First-principles data

hybrid DFT (HSE06) gives N-decorated O vacancy near the interface of amorphous SiO2 on amorphous InGaZnO4 (in the amorphous SiO2, 0.3 Å away from interface 1) (remark: one site in one model; the defect moves or rebonds away from this site; its depth differs with its charge) a length of the N atom's shortest bond, to O (charge state +4) of 1.320 Å, an intrinsic atomic orbital (IAO) charge of the N atom (charge state +4) of 0.01 e and a largest Hirshfeld spin of one atom, on N (charge state +4) of 0.58 μB.